DFT results

- La2 S1 Se1 Te4 in Amm2, two-dimensional structure, 1-layer-thick film: rVV10 DOS within ~0.2 eV of EF 0.189 states/eV per atom
- Pd1 Pt1(11-20) surface in P-6m2, 9.5 Å thick: PBEsol (remark: doubtful) DOS within ~0.2 eV of EF 1.950 states/eV per atom
- Ti2NbIn in Fm-3m, (110) surface, 11.6 Å film: vdW-DF-cx DOS within ~0.2 eV of EF 1.174 states/eV per atom
- LiBa2RuO6 in Fm-3m, (110) surface, 8.5 Å film: r2SCAN DOS within ~0.2 eV of EF 0.340 states/eV per atom, spin polarization near EF 98.98 %, largest single-site spin moment (m_max) 1.005 μB
- C2 F3 Sc4 in P-3m1: r2SCAN DOS within ~0.2 eV of EF 0.299 states/eV per atom
- Au2Sn3 in R-3c: r2SCAN DOS within ~0.2 eV of EF 0.410 states/eV per atom
- Ru4CuAl5, (110) film, about 9 Å thick ({310} on the underlying cubic axes), with Ir for the outermost Ru: HSE06 DOS within ~0.2 eV of EF 0.246 states/eV per atom
- Co1 Fe1 Ni4 in Pmm2: PBEsol DOS within ~0.2 eV of EF 1.036 states/eV per atom, spin polarization near EF -67.56 %, G_VRH 110.4 GPa, E_VRH 284.7 GPa, largest single-site spin moment (m_max) 2.654 μB, ν_VRH 0.289